Computed values

formula & space group & functional & heat of formation [eV atom⁻¹] \\
\hline
RbScI3 & P63/mmc & r²SCAN+rVV10 & -1.47 \\
Au$_{3}$Ca$_{2}$Sb & Pmm2 & DFT (r2SCAN) & -0.79 \\
Al$_{2}$HfGe & I4/mmm & DFT (PBEsol) & -0.41 \\
AuNiFe$_{7}$B$_{8}$ & Pmmn & DFT (r2SCAN) & -0.22 \\
RhInCs$_{2}$Te$_{2}$Se$_{2}$ & P2/m & r²SCAN+rVV10 & -0.85 \\
Al$_{4}$Co$_{5}$Si$_{6}$ & R$\bar{3}$m & DFT (r2SCAN) & -0.34 \\
W$_{2}$BiSe$_{3}$SBr$_{2}$Cl & P$\bar{1}$ & DFT (r2SCAN) & -0.77 \\
Ti$_{2}$(OH)$_{2}$C & R$\bar{3}$m & r²SCAN+D4 & -1.57 \\